compound; space group; case; method; remark; result
Ca3STe2(11-20) surface; P-3m1, no. 164; 4.3 Å film; r2SCAN meta-GGA; -; electron affinity χ 2.13 eV
Y3IrPd2Al3; P31m, no. 157; -; DFT-LDA; -; electronic density of states near the Fermi level (within about 0.4 eV) 0.705 states/eV per atom
SrIr2SnSb(100) surface; P4/nmm, no. 129; 4.4 Å film; HSE12s; -; theoretical energy band gap 0.00 eV
NaIn2BiI6; R3, no. 146; neutral I-site vacancy (V(I)) (site 1 of 2), 30-atom cell, from the pure elements; SCAN+rVV10; doubtful: it includes the strain energy of another functional's geometry; formation energy E_f 2.29 eV
Sn2PbP2Se6; P-3, no. 147; -; PBE0; doubtful: it includes the strain energy of another functional's geometry; enthalpy of mixing ΔH_mix from the P-3 end members Sn3P2Se6 and Pb3P2Se6 2.377 meV/atom
SrMg2P2(11-20) surface; P-3m1, no. 164; 12.8 Å film; DFT (PBEsol); -; surface energy per unit area 0.95 J/m²
Pt7ZnCu; P312; -; WC; doubtful: it includes the strain energy of another functional's geometry; enthalpy of mixing ΔH_mix from the P-31m end members Pt7Cu2 and Pt7Zn2 -13.47 meV/atom
Zr5Pb3As; P63/mcm; Sb substituting for As, 1 in 4; TM; -; electronic density of states near the Fermi level (within about 0.4 eV) 0.520 states/eV per atom
Sc4NiCu2Ga(11-20) surface; R-3m, no. 166; 11.4 Å film; DFT (PBEsol); -; surface energy per unit area 1.44 J/m²
AgBC4P3N; R3m; -; r2SCAN meta-GGA; doubtful; me* 1.90 mₑ
Ag2MnF6; C2/m, no. 12; Pb dopant on an Ag site (Pb(Ag)), 1 in 6; r2SCAN meta-GGA; -; "total spin magnetic moment of the cell 10 Bohr magnetons; maximum local spin moment 3.409 Bohr magnetons"
Cu2CoSnSe4; I-42m; Hg substituting for Cu, 1 in 8; HSE06 hybrid DFT; doubtful; "total spin magnetic moment of the cell 0.000 Bohr magnetons; maximum local spin moment 2.497 Bohr magnetons"
TaPt; P4/nmm; (110) surface, 14.2 Å film; r2SCAN meta-GGA; doubtful; electronic density of states near the Fermi level (within about 0.2 eV) 0.611 states/eV per atom
HfRhNiSn(110) surface; F-43m, no. 216; 9.0 Å film; r2SCAN+rVV10; -; electronic density of states near the Fermi level (within about 0.2 eV) 0.651 states/eV per atom
Zn2Mo3O8; P63mc; W substituting for Zn (4-fold site), 1 in 4; DFT (PBEsol); doubtful: a label or description may not fit the structure that was computed; electronic density of states near the Fermi level (within about 0.4 eV) 0.316 states/eV per atom
CaPd2NiGa4(10-10) surface; R-3m, no. 166; 4.8 Å film; r2SCAN meta-GGA; -; surface energy per unit area 1.10 J/m²